DFT results

With HSE06 hybrid DFT, we obtain for Ru3Zn2Ge (P2/m) a density of electronic states g(E) within roughly 0.4 eV on either side of the Fermi level of 0.753 states/eV per atom.